Ga<sub>3</sub>AlAs<sub>3</sub>Sb (Pmm2, No. 25)
functional: PET-OMAD-S (machine-learned potential)
wavenumber of the lowest-lying optical phonon at the Brillouin zone centre (negative if imaginary): 55.92 cm⁻¹

cubic perovskite potassium bismuthate
functional: PET-OMAD-S (machine-learned potential)
wavenumber of the lowest-lying optical phonon at the Brillouin zone centre (negative if imaginary): 93.62 cm⁻¹